* W substituted for Al at the (211) twin boundary of the θ phase CuAl2, areal solute density 1.36 atoms/nm²: DFT (r2SCAN) (remark: may include another fault beside the boundary) minimum W-Al internuclear distance 2.60 Å, minimum W-Cu internuclear distance 2.72 Å, Bader charge of the W solute -1.52 e, change in grain boundary normal expansion with respect to the clean boundary 0.01 Å